First-principles data

compound & method & remark & result \\
\hline
crystal of Cu2O grown at anion share 1 and a temperature of 630 °C, with lithium doping of 10^15.1 per cm³ & HSE06 defect energies in mass-action equilibrium & an upper limit & base-10 logarithm of the compensating charge per cubic centimeter 12 \\
crystal of SnO grown at anion share 1 and a temperature of 450 °C, with thallium doping of 10^17.5 per cm³ & VASP (PBEsol with hybrid band edges) & an upper limit & base-10 logarithm of the compensating charge per cubic centimeter 12 \\
Ge with 10% Si, doped with 10^18.7 cm⁻³ Ga, grown at 900 °C & VASP (PBEsol) & an upper limit & base-10 logarithm of the compensating charge per cubic centimeter 12 \\
crystal of SnO grown at anion share 1 and a temperature of 400 °C, with lithium doping of 10^17.5 per cm³ & VASP (PBEsol) & an upper limit & base-10 logarithm of the compensating charge per cubic centimeter 12 \\
crystal of ZnTe grown at anion share 0.31 and a temperature of 450 °C, with phosphorus doping of 10^17.65 per cm³ & VASP (PBEsol) & an upper limit & base-10 logarithm of the compensating charge per cubic centimeter 12 \\
silicon (dopant: boron, concentration: 10^18 atoms/cm³, growth temperature: 720 °C) & HSE (25% exact exchange in Si, 33% in Ge) defect energies with mass action & an upper limit & base-10 logarithm of the compensating charge per cubic centimeter 12 \\
crystal of SnSe grown at anion share 1 and a temperature of 300 °C, with sodium doping of 10^16 per cm³ & our DFT code (r2SCAN) & an upper limit & base-10 logarithm of the compensating charge per cubic centimeter 12 \\
GaAs grown in a hydrogen ambient (10^−1 bar, 650 °C, anion share 0.4) with Be at a doping level of 10^17 cm⁻³ and given a post-growth anneal at 550 °C & HSE (33% exact exchange) defect energies in mass action & an upper limit & base-10 logarithm of the compensating charge per cubic centimeter 12 \\
germanium (dopant: gallium, concentration: 10^19.8 atoms/cm³, growth temperature: 600 °C) & VASP (PBEsol with hybrid band edges) & an upper limit & base-10 logarithm of the compensating charge per cubic centimeter 12 \\
crystal of WS2 grown at anion share 0 and a temperature of 900 °C, with phosphorus doping of 10^15.6 per cm³ & VASP (PBEsol) & an upper limit & base-10 logarithm of the compensating charge per cubic centimeter 12 \\
silicon (dopant: boron, concentration: 10^18.15 atoms/cm³, growth temperature: 1200 °C) & HSE (25% exact exchange in Si, 33% in Ge) defect energies with mass action & an upper limit & base-10 logarithm of the compensating charge per cubic centimeter 12 \\
InAs with 47% GaAs, doped with 10^19.3 cm⁻³ Zn, grown at 500 °C with anion share 0.55 & our DFT code (r2SCAN) & an upper limit & base-10 logarithm of the compensating charge per cubic centimeter 12 \\
Zn-doped CuGaO2 (10^18.5 cm⁻³) grown at 700 °C with an anion share of 1 and a Cu share of 0.5 & our DFT code (r2SCAN) & - & base-10 logarithm of the compensating charge per cubic centimeter 13.47; dopant supersaturation -0.413 eV \\
CuAlS2 with 3% CuGaS2, doped with 10^19.5 cm⁻³ Be, grown at 950 °C with anion share 1 and copper share 1 & HSE (33% exact exchange) defect energies with mass action & - & base-10 logarithm of the compensating charge per cubic centimeter 18.45; dopant supersaturation -0.261 eV \\
Si_(1−x)Ge_x (x = 5%) doped with 10^15.4 cm⁻³ In and grown at 700 °C & VASP (PBEsol) & an upper limit & base-10 logarithm of the compensating charge per cubic centimeter 12 \\
crystal of MoS2 grown at anion share 0.85 and a temperature of 1100 °C, with niobium doping of 10^20.32 per cm³ & HSE06 defect energies with mass action & an upper limit & base-10 logarithm of the compensating charge per cubic centimeter 12 \\
4H-SiC, doped with 10^17.6 cm⁻³ Al, grown at 1400 °C with anion share 1 and 10^−1 bar of hydrogen, annealed at 1200 °C & HSE06 defect energies in mass action & hydrogen from H2 or its compound with the anion, whichever gives it the lower chemical potential; an upper limit & base-10 logarithm of the compensating charge per cubic centimeter 12 \\
Si, doped with 10^20 cm⁻³ Ga, grown at 700 °C & our DFT code (r2SCAN) & an upper limit & base-10 logarithm of the compensating charge per cubic centimeter 12 \\
carbon-doped GaAs with a dopant concentration of 10^16.4 cm⁻³, annealed at 400 °C after growth at 500 °C, an anion share of 0.2 and a hydrogen pressure of 10^−1 bar & VASP (PBEsol) & an upper limit & base-10 logarithm of the compensating charge per cubic centimeter 12 \\
Si_(1−x)Ge_x (x = 40%) doped with 10^20 cm⁻³ B and grown at 750 °C & VASP (PBEsol with hybrid band edges) & an upper limit & base-10 logarithm of the compensating charge per cubic centimeter 12 \\
BAs grown in a hydrogen ambient (10^−2 bar, 750 °C, anion share 1) with Be at a doping level of 10^19.3 cm⁻³ and given a post-growth anneal at 750 °C & VASP (PBEsol) & an upper limit & base-10 logarithm of the compensating charge per cubic centimeter 12 \\
CuI, doped with 10^16 cm⁻³ Li, grown at 150 °C with anion share 0.8 & HSE (33% exact exchange) defect energies in mass action & an upper limit & base-10 logarithm of the compensating charge per cubic centimeter 12 \\
crystal of GaSb grown at anion share 0.55 and a temperature of 500 °C, with zinc doping of 10^17.6 per cm³ & our DFT code (r2SCAN) & an upper limit & base-10 logarithm of the compensating charge per cubic centimeter 12 \\
GaAs with 50% GaSb, doped with 10^19.5 cm⁻³ Be, grown at 550 °C with anion share 0.3 & our DFT code (r2SCAN) & an upper limit & base-10 logarithm of the compensating charge per cubic centimeter 12 \\
crystal of AlSb grown at anion share 0.55 and a temperature of 600 °C, with beryllium doping of 10^18.1 per cm³ & our DFT code (r2SCAN) & an upper limit & base-10 logarithm of the compensating charge per cubic centimeter 12 \\
Ge co-doped with Ga (10^19.85 cm⁻³) and Sn (10^20.7 cm⁻³) and grown at 900 °C & our DFT code (r2SCAN) & an upper limit & base-10 logarithm of the compensating charge per cubic centimeter 12 \\
crystal of GaP grown at anion share 0.45 and a temperature of 750 °C, with beryllium doping of 10^17.3 per cm³ & our DFT code (r2SCAN) & an upper limit & base-10 logarithm of the compensating charge per cubic centimeter 12 \\
WS2, doped with 10^17.1 cm⁻³ As, grown at 600 °C with anion share 0.3 and 10^−3.5 bar of hydrogen, annealed at 425 °C & VASP (PBEsol) & hydrogen from H2 or its compound with the anion, whichever gives it the lower chemical potential; an upper limit & base-10 logarithm of the compensating charge per cubic centimeter 12 \\
Si_(1−x)Ge_x (x = 35%) doped with 10^19.4 cm⁻³ Ga and grown at 400 °C & HSE (25% exact exchange in Si, 33% in Ge) defect energies in mass action & an upper limit & base-10 logarithm of the compensating charge per cubic centimeter 12 \\
Si with 25% Ge, doped with 10^19.85 cm⁻³ Ga, grown at 900 °C & our DFT code (r2SCAN) & an upper limit & base-10 logarithm of the compensating charge per cubic centimeter 12 \\
CuGaS2–40% CuAlS2 solid solution with 10^17.2 cm⁻³ Zn doping, grown at 850 °C (Cu share 1, anion share 1) & VASP (PBEsol with hybrid band edges) & - & base-10 logarithm of the compensating charge per cubic centimeter 18.97; dopant supersaturation -0.979 eV \\
30% GaAs-alloyed GaP:Be (N_Be = 10^16.6 cm⁻³, T_growth = 750 °C, anion share = 0.4) & our DFT code (r2SCAN) & an upper limit & base-10 logarithm of the compensating charge per cubic centimeter 12 \\